First-principles data

## an O vacancy with added 2 H near the interface of Al2O3 on GaN(0001), 1.1 Å into the amorphous Al2O3 from interface 1, the Ga face, (0001), of GaN against Al2O3
hybrid DFT (HSE06) results
remark: one site in one model; shallow levels aren't counted; the passivant doesn't stay bonded at the defect; includes a wider rearrangement of the stack
thermodynamically stable charge state for EF at the GaN valence band maximum: 4 e
q (EF at GaN CBM): 0.00 e